InGaZnO4 (amorphous), Ga atom (bonded to 4 O at 1.82 to 1.84 Å), defect-free, melt-quenched sample 7 by r²SCAN (remark: such values missed their lab check; a learned potential made the glass) → ⁷¹Ga C_Q -4.8 MHz, asymmetry parameter η of the electric field gradient tensor 0.54